DFT results

| Formula | Symmetry | System | Theory | Remark | Result | measured |
|---|---|---|---|---|---|---|
| AgCl | F-43m | - | DFT-PBE | - | linear birefringence (e-ray index minus o-ray index) 0.000 | - |
| Zr<sub>2</sub>Al | I4/mcm, #140 | +0.8% (001) biaxial strain | PET-OMat-S (machine-learned potential) | - | cell volume per atom 21.2 Å³/atom | - |
| orthorhombic BaGeO<sub>3</sub> | - | - | DFT-PBEsol | - | enthalpy of formation -2.39 eV/atom | - |
| GeAs2STe3 | - | sheet | DFT (LDA) | doubtful | VBM depth below vacuum 5.06 eV | - |
| Hf<sub>3</sub>TiO<sub>8</sub> | P-4m2, #115 | at the lattice parameters of Hf<sub>3</sub>ZrO<sub>8</sub> | DFT-PBEsol | without LO-TO splitting | highest phonon wavenumber at q = 0 (without LO–TO splitting) 675 1/cm | - |
| Ge<sub>3</sub>Si<sub>2</sub>C | P3m1, #156 | - | SCAN | - | density of states N(E) averaged over approximately E<sub>F</sub> ± 0.2 eV 0.074 states/eV per atom | - |
| TiNbS<sub>4</sub> | Cmmm, #65 | - | DFT-PBE | - | cell volume per atom 20.2 Å³/atom | - |
| SiC | R-3m, #166 | uniaxial [11-20] strain of -0.8% | HSE06@PBE | - | calculated E<sub>g</sub> (direct) 2.664 eV | unstrained SiC (3C, F-43m): smallest direct gap 6.0 eV (298 K) |